DFT results

Q: What does rev-vdW-DF2 give for the transition-state structure for P diffusing into Ti₅Si₃(0001) (Si/Ti termination) (P coverage 2.1 atoms/nm², between the most stable surface site and the most stable subsurface site up to 2.15 Å deep)?
A: The P local-mode frequency, lower of two normal to the migration path, host frozen is 313 1/cm and the higher frequency of the two P modes orthogonal to the reaction coordinate in a rigid host is 499 1/cm.

Task: estimate the rev-vdW-DF2 result for subsurface interstitial P under the Ti(0001) surface (1.9 P atoms/nm², most stable site 2.15 to 4.3 Å deep) (remark: magnetic, but relaxed without spin; a whole plane shifted sideways, so it may depend on the slab's size).
Answer: vibrational wavenumber of P in the frozen host (lowest of its three modes) 268 1/cm, vibrational wavenumber of P in the frozen host (intermediate mode of three) 346 1/cm and frequency ν of the stiffest of the three localized P modes with the host held fixed 389 1/cm